Computed values

[DFT-LDA] triclinic PdPtS₄Cl₄ (space group P1̄): PtS₂Cl₂–PdS₂Cl₂ mixing energy (C2/m endmembers as reference) = -0.319 meV per atom